Formula; Space group; System; Functional; Remark; Result
Ag-In-Sn compound AgInSn2; P4/mmm, #123; -; PBEsol; -; "average DOS within approximately ±0.2 eV of the Fermi level 0.392 states/eV per atom; mean magnitude of the group velocity on the Fermi surface 9.559 10⁵ m/s"
sodium oxide NaO3; Imm2, #44; (010) facet, 13.5 Å film; HSE06; -; average DOS within approximately ±0.2 eV of the Fermi level 0.217 states/eV per atom
nickel carbide Ni3C; P6322, #182; (11-20) facet, 11.3 Å film; HISS; -; average DOS within approximately ±0.2 eV of the Fermi level 0.347 states/eV per atom
manganese gallium germanide MnGaGe; I4/mmm, #139; (001) facet, 17.2 Å film; HSE06; -; "average DOS within approximately ±0.2 eV of the Fermi level 0.307 states/eV per atom; near-E_F spin polarization -13.40 %; largest local spin magnetic moment μ_spin 3.650 μ_B"
magnesium platinum palladium germanide MgPtPdGe; F-43m, #216; (110) facet, 6.6 Å film; r²SCAN+rVV10; doubtful; average DOS within approximately ±0.2 eV of the Fermi level 0.482 states/eV per atom
BaIn4Sb2; C2/m; (010) surface, 12.7 Å film; r²SCAN; -; average DOS within approximately ±0.2 eV of the Fermi level 0.360 states/eV per atom
titanium molybdenum antimonide Ti2MoSb; P4/mmm, #123; (110) facet, 12.0 Å film; PBEsol; -; average DOS within approximately ±0.2 eV of the Fermi level 0.872 states/eV per atom
Ca-Pd-Sn compound CaPd2Sn; P63/mmc, #194; (10-10) facet, 7.9 Å film; r²SCAN+D3(BJ)-ATM; -; average DOS within approximately ±0.2 eV of the Fermi level 0.432 states/eV per atom
Ba-Rh-In compound BaRh2In; R-3m, #166; -; HSE06; -; "average DOS within approximately ±0.2 eV of the Fermi level 0.606 states/eV per atom; mean magnitude of the group velocity on the Fermi surface 4.599 10⁵ m/s"
VTeSe4; C2/m, #12; nanosheet, 2 layers; LDA; -; "average DOS within approximately ±0.2 eV of the Fermi level 0.495 states/eV per atom; near-E_F spin polarization 89.16 %; largest local spin magnetic moment μ_spin 1.174 μ_B"
palladium tin selenide PdSnSe4; P2/m, #10; nanosheet, 3 layers; rVV10; -; average DOS within approximately ±0.2 eV of the Fermi level 0.220 states/eV per atom
Mg-Ag-Ga compound MgAg5Ga6; C2/m, #12; (010) facet, 8.8 Å film; r²SCAN+D3(BJ)-ATM; doubtful; average DOS within approximately ±0.2 eV of the Fermi level 0.322 states/eV per atom
Sc-Au-Cu-Ga compound ScAuCuGa; F-43m, #216; (110) facet, 6.7 Å film; PBEsol; -; average DOS within approximately ±0.2 eV of the Fermi level 0.505 states/eV per atom
La-In-Bi compound LaIn3Bi2; C2/c, #15; (001) facet, 18.4 Å film; optPBE-vdW; -; average DOS within approximately ±0.2 eV of the Fermi level 0.450 states/eV per atom
Y3Au4Ga2; C2/m; (001) surface, 7.7 Å film; r²SCAN+SOC; -; average DOS within approximately ±0.2 eV of the Fermi level 0.659 states/eV per atom
Ta-Mo compound TaMo10; C2/m, #12; (110) facet, 4.1 Å film; r²SCAN+SOC; -; average DOS within approximately ±0.2 eV of the Fermi level 0.879 states/eV per atom